| compound | symmetry | theory | f-electron excitation energy to the unoccupied bands in the Hubbard-I approximation [eV] |
|---|---|---|---|
| Li3SmTl4 | Cmcm | PBEsol | 5.5 |